Crystal  Symmetry  measured  Theory  Remark  Result
Sc$_3$In$_2$GaN$_6$  R3, rhombohedral  -  r2SCAN+D3(BJ)  -  mean electronic relative permittivity 6.258; long-wavelength refractive index (mean over directions) 2.502
ordered In$_{0.25}$Ga$_{0.75}$P  Cm, monoclinic  -  DFT-PBE  doubtful  mean electronic relative permittivity 10.64; long-wavelength refractive index (mean over directions) 3.263
Sr$_4$H$_4$BrCl$_3$  I4mm, tetragonal  -  DFT-PBE  -  mean electronic relative permittivity 3.597; long-wavelength refractive index (mean over directions) 1.897; birefringence (extraordinary less ordinary index) -0.004
BaPbHfZrO6  Pmmm  -  DFT-PBEsol  -  mean electronic relative permittivity 5.720
ordered PbMo$_{0.5}$W$_{0.5}$O$_4$  I$\bar{4}$, tetragonal  -  DFT-PBEsol  -  mean electronic relative permittivity 5.306; long-wavelength refractive index (mean over directions) 2.303; birefringence (extraordinary less ordinary index) -0.089
ordered Ge$_{1.5}$SnSi$_{0.5}$N$_4$  C2, monoclinic  -  DFT-PBEsol  -  mean electronic relative permittivity 6.227
Rb$_2$PdC$_2$  P$\bar{3}$m1, trigonal  -  DFT-PBE  -  mean electronic relative permittivity 5.032; long-wavelength refractive index (mean over directions) 2.243
ordered Mg$_{0.5}$Zn$_{0.5}$O  Cmmm, orthorhombic  -  DFT-PBE  doubtful  mean electronic relative permittivity 3.563
zinc-blende BP  F-43m  electronic permittivity 8.2 (zinc-blende)  DFT-PBE  -  mean electronic relative permittivity 9.191
In$_4$GaAlN$_6$  Cm, monoclinic  -  DFT-PBEsol  doubtful  mean electronic relative permittivity 9.104; long-wavelength refractive index (mean over directions) 3.017
PbSbAsO$_6$  P312, trigonal  -  DFT-PBE  -  mean electronic relative permittivity 4.525; long-wavelength refractive index (mean over directions) 2.127
RbNaTiO3  C2/c  -  DFT-PBEsol  -  mean electronic relative permittivity 3.422; long-wavelength refractive index (mean over directions) 1.850
ellisite (Tl3AsS3)  R3m  -  DFT-PBEsol  doubtful  mean electronic relative permittivity 11.37; long-wavelength refractive index (mean over directions) 3.372
ZrSnO$_4$  Cmmm, orthorhombic  -  DFT (LDA)  -  mean electronic relative permittivity 4.666; long-wavelength refractive index (mean over directions) 2.160
Rb2TeBrCl5  I4mm  -  DFT (LDA)  -  mean electronic relative permittivity 3.998; long-wavelength refractive index (mean over directions) 1.999
ordered Hf$_{0.5}$Zr$_{0.5}$SiO$_4$  I$\bar{4}$m2, tetragonal  -  DFT-PBE  -  mean electronic relative permittivity 4.043
ordered Si$_{0.75}$Ge$_{0.25}$O$_2$  C2, monoclinic  -  DFT-PBE  -  mean electronic relative permittivity 2.369; long-wavelength refractive index (mean over directions) 1.539
ordered Hf$_{0.75}$Ti$_{0.25}$O$_2$  Immm, orthorhombic  -  DFT-PBEsol  -  mean electronic relative permittivity 5.428; long-wavelength refractive index (mean over directions) 2.330
LiNO2  Imm2  -  DFT-PBE  -  mean electronic relative permittivity 2.658; long-wavelength refractive index (mean over directions) 1.630
ordered AlAs$_{0.25}$P$_{0.75}$  P$\bar{4}$3m, cubic  -  DFT-PBEsol  doubtful  mean electronic relative permittivity 8.588; long-wavelength refractive index (mean over directions) 2.931
Cs2LiGaF6  P-3m1  -  DFT-r2SCAN  -  mean electronic relative permittivity 2.176; long-wavelength refractive index (mean over directions) 1.475; birefringence (extraordinary less ordinary index) -0.007
GeS$_2$  P4$_2$/nmc, tetragonal  GeS2 (amorphous): refractive index 2.2 (at 589 nm)  r2SCAN+D3(BJ)-ATM  -  mean electronic relative permittivity 5.534; long-wavelength refractive index (mean over directions) 2.352
Hf$_2$TiSi$_3$C$_6$  P31m, trigonal  -  DFT-PBE  doubtful  mean electronic relative permittivity 12.27; long-wavelength refractive index (mean over directions) 3.502
HfSnO$_4$  Cmmm, orthorhombic  -  DFT-PBEsol  -  mean electronic relative permittivity 4.522; long-wavelength refractive index (mean over directions) 2.127